Computed values

formula & symmetry & system & theory & remark & formation energy from the elements [eV/atom] & experiment \\
\hline
TiPdSi & P-62m & - & r²SCAN+SOC & - & -0.84 & - \\
trigonal Mo2Al & P-3m1 & - & PET-MAD-S 1.6 (machine-learned potential) & - & -0.29 & - \\
tetragonal Ba8Sr3CaN4Bi4 & I4/mmm & - & GAM & - & -0.40 & - \\
orthorhombic SrPb3Cu2O4F4 & Amm2 & - & PBEsol & - & -1.73 & - \\
monoclinic Fe2As2SbP & C2/m & - & HSE06 & doubtful: it includes the strain energy of another functional's geometry & 0.05 & - \\
tetragonal NbSiSb & P4/nmm & - & r²SCAN+SOC & - & -0.46 & - \\
InGa6PN3Sb3 & Cm & - & r2SCAN & - & -0.05 & - \\
scheelite-type LuVO4 & - & - & vdW-DF & doubtful: it includes the strain energy of another functional's geometry & -3.19 & - \\
orthorhombic Ta4SeS & Imma & - & MACE-MPA-0 (machine-learned potential) & doubtful: it includes the strain energy of another functional's geometry & -0.51 & - \\
orthorhombic TaO2I & Cmcm & two-dimensional crystal, 1 monolayer & rev-vdW-DF2 & - & -2.36 & - \\
monoclinic SrIn2I4 & C2/m & - & SevenNet-0 (machine-learned potential) & - & -1.13 & - \\
trigonal In4Sn4BiSb3 & P3m1 & - & HSE06 & doubtful: it includes the strain energy of another functional's geometry & 0.03 & - \\
tetragonal BaLa2Zn3 & P4/mmm & - & optB88-vdW & doubtful: it includes the strain energy of another functional's geometry & -0.26 & - \\
Fe5CoNi4 & P4/m & - & r²SCAN+rVV10 & doubtful: it includes the strain energy of another functional's geometry & -0.08 & - \\
orthorhombic Ba4AgAuO6 & Cmcm & - & r2SCAN & - & -2.09 & - \\
Mo2CrRuN4 & P-3m1 & - & r2SCAN & - & -0.24 & - \\
monoclinic Rb3LaCl6 & C2/m & - & PET-OMAD-S (machine-learned potential) & - & -2.02 & - \\
GaSb & R-3m & - & HSE06 & doubtful: it includes the strain energy of another functional's geometry & -0.16 & GaSb (zincblende, F-43m): formation enthalpy = -43.9 kJ/mol (300 K) \\
orthorhombic BeZnMg6S8 & Amm2 & - & HSE06 & - & -1.40 & - \\
orthorhombic HfAs & Cmcm & - & r2SCAN & - & -1.07 & - \\
tetragonal K4H3F & I4/mmm & - & SevenNet-0+D3(BJ) (machine-learned potential) & - & -0.89 & - \\
monoclinic Cu4Al3GaO8 & C2/m & - & WC & doubtful: it includes the strain energy of another functional's geometry & -1.94 & - \\
trigonal CaIn2Ge2 & P-3m1 & - & PBEsol & - & -0.30 & - \\
tetragonal BaAg4Sb2 & P42/mnm & - & r²SCAN+SOC & - & -0.37 & - \\